Formula & Space group & Case & Functional & Result \\
\hline
Sr5Bi2Te2S6 & P-3m1 & light: sun, lifetime: 1, gap: G0W0, bands: semilocal & a photovoltaic cell's simulation (drift-diffusion, with G0W0's gap and AMSET on r2SCAN's bands) & cell efficiency in sunlight 6.62 %; open-circuit voltage in sunlight 0.34 V; short-circuit current per watt in sunlight 309 mA/W; fill factor in sunlight 63 % \\
CuAlGeSe4 & I-4 & - & a photovoltaic cell's simulation (drift-diffusion, with HSE06's gap and AMSET on r2SCAN's bands) & cell efficiency in sunlight 12.55 %; fill factor in sunlight 84 %; short-circuit current per watt in sunlight 121 mA/W; open-circuit voltage in sunlight 1.23 V \\
Ba4Ta2O9 & P63/m & - & a photovoltaic cell's simulation (drift-diffusion, with HSE06's gap and AMSET on r2SCAN's bands) & cell efficiency in sunlight 0 % \\
monoclinic Ba2BiTaO6 & - & - & a photovoltaic cell's simulation (drift-diffusion, with HSE06's gap and AMSET on r2SCAN's bands) & cell efficiency in sunlight 2.81 %; fill factor in sunlight 87 %; short-circuit current per watt in sunlight 15 mA/W; open-circuit voltage in sunlight 2.13 V \\